First-principles data

* gas-phase reaction Al(CH3CH(CH2)CH3)2(MeCp) → Al(MeCp) + CH3CH(CH3)CH2CH2CH(CH3)CH3: r2SCAN+rVV10//PBE0-D3(BJ) (remark: not checked against measurements) ΔH_rxn at 298 K 48.1 kJ mol⁻¹
* H at an interstitial site in amorphous Ga-Zn oxide (Ga:Zn = 1:5 at. ratio), sample #7, 150 atoms: HISS (remark: a learned potential made the glass; the activation energy is too high, to judge by measurements) activation energy for long-range migration out of the deepest trap site, charge +1 1.63 eV
* gas-phase dissociative electron attachment e⁻ + MoOCl(OEt) → MoOCl⁻ + OEt: B2GP-PLYP-D3(BJ)//ωB97X-D3(BJ) (remark: not checked against measurements; a ground state's spin is unsure; a structure keeps a stray imaginary mode) 0 K thermochemical threshold energy 2.79 eV
* methylated amorphous SiO2 (a model of SiOCH), with 2.8 Si-CH3 and 1.4 OH per nm², reaction C3H9OSi* + H* → C3H10OSi at a full inhibitor layer of (diethylamino)trimethylsilane (bound by SiMe3(NEt2) + H* → SiC3H9* + C4H11N; 0.7 per nm²), 1.45 nm² cell: optB88-vdW//r2SCAN+rVV10 (remark: r2SCAN+rVV10 missed its lab check on layers' densities and losses; from a constrained structure, not a true saddle; one patch of a glass that a learned potential made; the products lie above the transition state; the saddle may be that of another motion; the slab may have a lower form) energy barrier to reaction 5.32 eV
* Si4O5N2 (amorphous), one triplet O2 molecule, most stable site in a single supercell, center 2.77 Å from the nearest unperturbed host atom, shortest guest–host distance d(O–O) = 2.81 Å: r2SCAN on r2SCAN+rVV10 geometries (remark: not checked against measurements; a learned potential made the glass; the search can miss sites where the gas takes an electron or reacts) gas insertion energy E_ins (w.r.t. the free gas, negative for binding) 0.04 eV
* monoclinic hafnium oxide, Be atom occupying a Hf lattice site, spin magnetic moments of 1 and 0 μB in charge states -1 and -2, respectively: HSE06 (remark: it has rearranged away from the named sites; one charge is never the lowest (negative U); the host also self-traps holes; from an extrapolated curve; such barriers missed their lab check, and real ones can be far lower) ΔE_b for hole capture, q = -2 (classical, from potential energy curves along the configuration coordinate) 0.01 eV, Marcus barrier for hole capture in charge state -2 0.02 eV
* tungsten carbide in P-6m2, self-supporting film (orientation (11-20), thickness 1.75 nm), 12 ML, T = 300 K, I ∥ [0001]: PBEsol on rescaled r2SCAN geometries (remark: not checked against measurements; functionals differ widely on its moments) Sharvin conductance per unit width 8.32 G₀/nm, ballistic conductance per unit cross-sectional area 0.370 ×10¹⁵ S/m², ballistic conductance per area normalized to the bulk value 1.51, σ/σ_bulk (same constant τ) 1.03
* +2 charge state of the peroxide created when holes self-trap in amorphous 2:1:2 In-Ga-Zn oxide, on atoms within a few Å of an O site at the top of the valence band, originally bonded to Zn at 1.91 Å, Zn at 1.95 Å, In at 2.04 Å, Zn at 2.22 Å: HSE06 (remark: a learned potential made the glass; not checked against measurements, and a related check on crystals missed; a single hole may be bound too weakly; one site in one model) defect correlation energy U_eff -0.38 eV
* B20 RhSi in P213: r2SCAN + Boltzmann transport with electron-phonon scattering (remark: this method missed its lab check on Hall coefficients for a constant mean free path) ordinary low-field Hall coefficient R_H at 295 K (negative for electrons) -55.3 ×10⁻¹⁰ m³/C, lattice-scattering-limited Hall mobility at 295 K 86 cm2/V·s
* the gas-phase dissociative electron attachment e⁻ + InHI2 → InHI + I⁻: r2SCAN-D4//ωB97X-D3(BJ) (remark: not checked against measurements) 0 K thermochemical threshold energy -0.26 eV
* exchange reaction TiF4(g) + AlH(CH3)2(g) → TiHF3(g) + Al(CH3)2F(g): collision-limit rate theory on PW6B95-D3(BJ)//ωB97X-D3(BJ) (remark: not checked against measurements; no saddle was found, and the real rate may be far lower) base-10 logarithm of an upper limit to the limiting high-pressure rate constant k_∞ in cm³ molecule⁻¹ s⁻¹ at 100 °C -9.5, base-10 logarithm of an upper limit to the limiting high-pressure rate constant k_∞ in cm³ molecule⁻¹ s⁻¹ at 200 °C -9.5, base-10 logarithm of an upper limit to the limiting high-pressure rate constant k_∞ in cm³ molecule⁻¹ s⁻¹ at 300 °C -9.4, base-10 logarithm of an upper limit to the limiting high-pressure rate constant k_∞ in cm³ molecule⁻¹ s⁻¹ at 400 °C -9.4
* scission by HF(aq) with HCl(aq) of the Si–N bond in the Si(NH2)2(OH)-NHSiH3 cluster model of SiN_x, microsolvated by 3 additional H2O, c(preassociated etchant) = 1 mol/L, associative path: PBE0-D3(BJ)/SMD//B3LYP-D4 (remark: this method missed its lab check; the change with temperature is unreliable; probably overstates the barrier, as another protonated group would leave first; ωB97M-V's Si-N barriers are far below those from measured etch rates) log₁₀(k_TST/s⁻¹) per bond (80 °C, [preassociated etchant] = 1 M) 6.6
* tantalum nitride in P-62m, O at a vacancy trap on the Ta sublattice, energetically most favorable Ta site, O adjacent to 3 Ta and 6 N, including the cost of creating the vacancy, H2O as O source with H2 as by-product, elemental Ta reference: PBEsol on rescaled r2SCAN geometries (remark: not checked against measurements) solution energy without ZPE correction 3.46 eV, ΔE_sol (with r2SCAN ZPE correction) 3.28 eV
* adlayer of cod on Al-terminated θ-CuAl2(001), 1.46 nm² cell, cod: 1,5-cyclooctadiene: rev-vdW-DF2 (remark: not checked against measurements; lies above a mixture of thinner and denser layers in rev-vdW-DF2) mean energy of adsorption per adsorbed species at 1.4 nm⁻² (more negative = stronger binding, zero = unbound) -1.36 eV, mean energy of adsorption per adsorbed species at 2.1 nm⁻² (more negative = stronger binding, zero = unbound) -1.38 eV
* *MoF4 → *MoF3 + *F over Mo(321): r2SCAN+rVV10//rev-vdW-DF2 (remark: the same calculation in rev-vdW-DF2 missed its lab check) energy barrier for the surface reaction from the adsorbed initial state 0.17 eV
* Al(C2H5)2(CH3) adsorbate on Al3Ta(110), Al-terminated: optB88-vdW//rev-vdW-DF2 (remark: the same calculation in rev-vdW-DF2 missed its lab check on binding energies) ΔG_ads (harmonic approximation, 200 °C, 10 Pa) 0.24 eV, ΔG_ads (harmonic approximation, 300 °C, 10 Pa) 0.56 eV, ΔG_ads (harmonic approximation, 400 °C, 10 Pa) 0.87 eV
* gas-phase dissociation Ga(OEt)3 → Ga(OEt)2 + OEt: B2GP-PLYP-D3(BJ)//ωB97X-D3(BJ) (remark: not checked against measurements; a structure keeps a stray imaginary mode) dissociation energy at 0 K 3.82 eV
* ruthenium aluminide in Pm-3m, randomly distributed substitutional Cl on Ru sites, 11.8 defects per 100 lattice sites, i.e. 24% of the Ru sublattice, static lattice, directionally averaged: PBEsol + Kubo-Greenwood (remark: not checked against measurements; the true value may be far higher, owing to localization; the lattice partly rebuilt itself on relaxing) ρ_res 289 μΩ-cm, specific residual resistivity of the defects ρ_0/c 25 μΩ cm per % of sites
* acac* + CH3CH2OH* → Hacac* + CH3CH2O* on Rh(111), Hacac: acetylacetone (enol), acac: acetylacetonate: harmonic transition-state theory on rev-vdW-DF2 (remark: this method missed its lab check on barriers; a lower minimum lies just before the saddle) log10(k_f/s⁻¹) at 200 °C, per site at unit coverages 11.7, log10(k_f/s⁻¹) at 300 °C, per site at unit coverages 11.7, log10(k_f/s⁻¹) at 400 °C, per site at unit coverages 11.7
* W(110) (clean surface), reaction Ru(EtCp)2 → Ru(EtCp)* + EtCp* (Ru(EtCp)2 = bis(ethylcyclopentadienyl)ruthenium) at a full inhibitor layer of acetic acid (bound by AcOH → C2H3O2* + ½ H2; 7.4 per nm²), less one molecule per cell,, 1.48 nm² slab cell, gas phase at 10 Pa: transition-state theory on rev-vdW-DF2//r2SCAN+rVV10 (remark: not checked against measurements; from a constrained structure, not a true saddle; the inhibitors move aside, over an unknown barrier; with estimated vibrations) log10 of the rate constant from the adsorbed state in s⁻¹ at 250 °C -78.3
* CH3C adsorbed on IrSi(011) with Si termination (axes b < a < c), lateral cell area: 1.57 nm²: rev-vdW-DF2 (remark: not checked against measurements; the surface itself rearranges; at best metastable in rev-vdW-DF2) average formation energy per adsorbate at a coverage of 10.2 nm⁻², relative to gas-phase CH4 and H2 2.82 eV
* fully H-covered Si(111) surface (one terminal H per first-layer Si), band of the symmetric Hf-Cl stretch of Cl bonded to Hf (one mode per cell) at the reacting site after the step Si-H* + HfCl4 → Si-HfCl3* + HCl, A_cell = 1.2 nm²: PBEsol (remark: not checked against measurements; the product may have lower forms; rough, from few k-points) in-plane IR intensity per cell (x + y) 0.0 km/mol
* InGaZnO4 (amorphous, low density, 5.24 g/cm³), O atom (bonded to 1 In, 1 Ga and 1 Zn; to 2 In, 1 Ga and 1 Zn without the defect; 3.65 Å from the defect) at an O vacancy holding two H (charge 0; as two H on metals; the missing O was bonded to 2 Ga and 1 Zn; nearest metals Ga at 1.9 Å, Zn at 2.1 Å, Ga at 2.2 Å, In at 3.4 Å and Ga at 3.7 Å): r2SCAN (remark: such values missed their lab check; a learned potential made the glass) nuclear quadrupole coupling constant C_Q of ¹⁷O 3.51 MHz, quadrupolar asymmetry parameter η_Q 0.23
* perovskite SrTiO3 with 1 Al for Ti and 1 interstitial H in 8 formula units, lowest arrangement found, stress-free, space group P1, pseudocubic axes a ≤ b ≤ c: PBEsol on r2SCAN+rVV10 geometries (remark: not checked against measurements) site-averaged aa component of the H Born effective charge tensor 0.64 e, mean Born effective charge Z*_bb of H 0.81 e, average dynamical effective charge of hydrogen in the c direction 0.37 e
* [CdF3(OH)(H2O)2]²⁻(aq), octahedrally coordinated, singlet spin state: B3LYP-D4/C-PCM with 12 explicit outer waters av. Cd–F bond distance 2.268 Å, average cadmium–hydroxide bond distance 2.236 Å, ⟨r(Cd–OH2)⟩ 2.470 Å, no. of H-bonds donated to outer H₂O 5, number of H-bonds accepted from outer-shell waters 10
* amorphous In-Ga-Zn oxide (In:Ga:Zn = 2:3:1), In atom (bonded to 5 O and 1 H; to 5 O without the defect; 2.16 Å from the defect) at interstitial H (charge -1; as H on metal; nearest metals Ga at 1.6 Å, In at 2.2 Å, Ga at 3.0 Å, Zn at 3.0 Å and Ga at 3.3 Å): r2SCAN (remark: such values missed their lab check, which had only other elements; a learned potential made the glass; usually not the lowest form at this charge; includes a lasting rearrangement of the glass) ¹¹⁵In nuclear quadrupole coupling constant (C_Q) 192 MHz, quadrupolar asymmetry parameter η_Q 0.72
* •Si≡O_3 centre near the Si(001)/SiO2 interface (model 2), 2.6 Å into the amorphous SiO2 from interface 1, total charge 0, reaction: Si-H + H2O → Si-OH + H2: HISS (remark: one path at one site in one model; the products have a lower arrangement; not checked against measurements) final-state energy relative to the isolated neutral passivated site and gas-phase H2O -0.91 eV
* gaseous SiBr2I⁺, cation of: dibromoiodosilyl radical: ωB97M-V//ωB97X-D3(BJ) ground state multiplicity M 1
* SiF3I adsorbed on Si-terminated hexagonal MoSi2(10-11): optB88-vdW//rev-vdW-DF2 (remark: the same calculation in rev-vdW-DF2 missed its lab check on binding energies) ΔG_ads (harmonic approximation, 200 °C, 10 Pa) 0.78 eV, ΔG_ads (harmonic approximation, 300 °C, 10 Pa) 1.02 eV, ΔG_ads (harmonic approximation, 400 °C, 10 Pa) 1.26 eV
* cubic diamond (carbon), Si–H defect pair (Si_C–H_i), charge +1, atom: Si with 4 C at 1.72 to 1.74 Å, part of the defect: r2SCAN ΔSCF (remark: such values missed their lab check; the frozen core may make Si's shifts 10 to 20% too large) Si 2p binding energy minus that of silicon substituting for carbon in charge state 0 0.94 eV, Si 2p initial-state CLS vs. Si_C (q = 0) 0.95 eV, Si 2p XPS shift due to final-state effects (referenced to silicon substituting for carbon in the 0 charge state) -0.01 eV
* aqueous cleavage of the Si-C bond of SiF-CH2 at a corner of the cage Si4(CH2)6, whose other corners bear H (a cluster model of SiC) by HF, with 3 extra explicit water molecules and 1 M etchant, via an associative route: PBE0-D3(BJ)/SMD//B3LYP-D4 (remark: this method missed its lab check) Gibbs free energy of activation ΔG‡ at 25 °C for the greatest climb from the reactants or any previously reached minimum 174.4 kJ mol⁻¹, log10 of the Eyring rate constant per bond (s⁻¹) at 25 °C and 1 M etchant -17.8
* amorphous In-Ga oxide (In:Ga = 3:1), In atom (bonded to 6 O; to 5 O without the defect; 3.88 Å from the defect) at interstitial H (charge +1; as a hydroxyl; nearest metals In at 2.6 Å, In at 2.7 Å, In at 2.8 Å, In at 2.9 Å and In at 3.0 Å): r2SCAN (remark: not checked against measurements; a learned potential made the glass; includes a lasting rearrangement of the glass; without the cell's charged background, about 0.2 eV higher per unit of positive charge; with the core hole its sign may differ) initial-state In 1s core-level shift (CLS) from the mean In binding energy in the defect-free film 0.14 eV, In 1s binding energy shift without final-state effects, relative to the same atom in the absence of the defect 0.09 eV